formula & space group & expt. & theory & remark & result \\
\hline
rhombohedral RbPrSe2(10-11)/cubic gallium arsenide (110) & - & - & r2SCAN+rVV10 with HSE06 band edges & 4f levels left out & VBM of RbPrSe2 relative to GaAs -0.676 eV; CBM of RbPrSe2 relative to GaAs 0.533 eV \\
polar orthorhombic hafnia-structured zirconia(110) covered by ruthenium(0001) & - & - & r2SCAN+rVV10 & this method failed a lab check: a work of adhesion's change between two substrates & interfacial work of separation 1.94 J m⁻²; work of adhesion Wad (at most 2γ_metal) 1.94 J m⁻²; contact angle θ 114 deg \\
cubic strontium oxide (100) deposited on tetragonal AlInP2(112) [zincblende (110)], lattice match 2 & - & - & r2SCAN+rVV10 & - & interfacial work of separation 0.564 J m⁻²; shortest interatomic distance across the interface 1.74 angstrom; interfacial dipole shift -1.50 eV \\
orthorhombic dimolybdenum carbide (010)/cubic sodium sulfide (111) interface & - & - & r2SCAN+rVV10 with HSE06 band edges & this method failed a lab check: a barrier's change between two metals on one substrate & Schottky barrier to the conduction band 0.229 eV; Schottky barrier to the valence band 3.36 eV \\
bilayer with zirconium nitride bromide on top of tin disulfide & - & - & HSE06 with r2SCAN's spin-orbit shift & - & computed band gap Eg of SnS2 2.46 eV; computed band gap Eg of ZrNBr 2.58 eV \\
cubic Cu3Au(110) deposited on tetragonal Nb5Ge3(110) & - & - & r2SCAN+rVV10 & - & interfacial work of separation 3.87 J m⁻²; shortest interatomic distance across the interface 2.37 angstrom; contact potential difference (CPD) 0.513 eV \\
La2HgO4 & Pnma, No. 62 & - & r2SCAN & - & V/N 18 Å³/atom \\
BaGe0.5Ti0.5O3/potassium niobate heterojunction, coherently strained to (001)-oriented SrTiO3 & - & - & a dielectric-dependent hybrid + SOC & - & VBM of BaGe0.5Ti0.5O3 relative to KNbO3 0.0724 eV; computed band gap Eg of BaGe0.5Ti0.5O3 4.41 eV; computed band gap Eg of KNbO3 2.98 eV \\
cubic NbIr3(111) deposited on trigonal hafnium disulfide (0001) & - & - & r2SCAN+rVV10 & - & shortest interatomic distance across the interface 2.31 angstrom; interfacial dipole shift 0.109 eV \\
tetragonal silver aluminum telluride (101) deposited on rhombohedral silver indium oxide (01-12) & - & - & r2SCAN+rVV10 & - & interfacial work of separation 1.25 J m⁻²; shortest interatomic distance across the interface 1.77 angstrom; interfacial dipole shift 0.536 eV \\
indium arsenide (110) covered by magnesium & - & - & r2SCAN with HSE06 band edges & this method failed a lab check: a barrier's change between two contacts on one III–V crystal; this method failed a lab check: a barrier's change between two nitrides or other such compounds on Si or Ge & Schottky barrier to the conduction band -0.726 eV; Schottky barrier to the valence band 0.975 eV \\
P21/c As2Se3(010) on C2/c SrSiO3(100), fit 3 & - & - & r2SCAN+rVV10 & - & interfacial work of separation 0.401 J m⁻²; shortest interatomic distance across the interface 1.95 angstrom; interfacial dipole shift 0.992 eV \\
germanium/cadmium sulfide heterojunction, coherently strained to (110)-oriented In0.1875Al0.1875Ga0.625As & - & the interface of Ge with CdS: conduction band offset 0 eV (in size, amorphous Ge on cleaved CdS, photoemission) & HSE06 + SOC & this method failed a lab check: barrier for electrons & CBM of CdS relative to Ge -0.247 eV \\
Ga0.8125Al0.1875N/In0.0625Al0.0625Ga0.875N heterojunction, coherently strained to (10−10)-oriented Ga0.8125Al0.1875N & - & - & HSE06 + SOC & - & CBM of In0.0625Al0.0625Ga0.875N relative to Ga0.8125Al0.1875N -0.285 eV; computed band gap Eg of Ga0.8125Al0.1875N 3.62 eV; computed band gap Eg of In0.0625Al0.0625Ga0.875N 3.13 eV \\
orthorhombic Cu3AsS4(010) deposited on cubic lithium selenide (111) & - & - & r2SCAN+rVV10 & - & interfacial work of separation 0.337 J m⁻²; shortest interatomic distance across the interface 2.50 angstrom; interfacial dipole shift 0.373 eV \\
tetragonal La2BiO2(103) deposited on hexagonal praseodymium(0001) & - & - & r2SCAN+rVV10 & - & interfacial work of separation 1.42 J m⁻²; shortest interatomic distance across the interface 2.29 angstrom; contact potential difference (CPD) 0.0682 eV \\
Pm-3m HoHg(100) on Fd-3m Co3O4(100) & - & - & r2SCAN+rVV10 & this method failed a lab check: work of separation & interfacial work of separation 5.83 J m⁻² \\
Im-3m Li(110) on Fd-3m LaPt2(111), fit 4 & - & - & r2SCAN+rVV10 & - & shortest interatomic distance across the interface 2.53 angstrom; contact potential difference (CPD) -0.515 eV \\
Fm-3m Ag(100) on I4/mmm Ca4Sb2O(001) & - & - & r2SCAN+rVV10 & this method failed a lab check: work of separation & interfacial work of separation 1.07 J m⁻² \\
trigonal GST-147 & - & - & r2SCAN+D4 & - & magnetic moment 0.0 Bohr magnetons per atom \\
HfMnGe & Pnma, No. 62 & - & r2SCAN & - & minimum coincidence cell area A_min on Si(001) (misfit ≤ 2%) 30 Å²; strain ε at the optimal simple lattice match with Si(001) 1.0 % \\
cubic xenon(100)/cubic potassium hexachloroplatinate (100) & - & - & r2SCAN+rVV10 with HSE06 band edges & - & VBM of Xe relative to K2PtCl6 -1.46 eV; CBM of Xe relative to K2PtCl6 2.59 eV \\
tetragonal diplatinum silicide (100) deposited on trigonal BaMg2P2(0001) & - & - & r2SCAN+rVV10 & - & shortest interatomic distance across the interface 2.50 angstrom; interfacial dipole shift 2.36 eV \\
hexagonal scandium monotelluride (10-11) deposited on tetragonal dimolybdenum nitride (101) & - & - & r2SCAN+rVV10 & - & shortest interatomic distance across the interface 2.73 angstrom; contact potential difference (CPD) 0.0206 eV \\